First-principles data

r²SCAN gives orthorhombic Ru₅Pt in Cmmm an atomic volume of 13.8 Å^3/atom. r2SCAN+rVV10 gives tetragonal AuSn₃Se₂ in I4/mmm a theoretical density of 7.97 g/cm^3, a formation energy with respect to competing phases of 44 meV per atom, an atomization energy per atom of 3.59 eV per atom and a Fermi-level density of states of 0.27 per eV per atom. r2SCAN+rVV10 gives a neutral vacant Te site in orthorhombic Ba₂CdTe₃ in Pnma a vacancy-induced change in total magnetic moment of 0.00 μB. r²SCAN gives rhombohedral thorium nitride fluoride in R3̄m a K_0 of 147 GPa.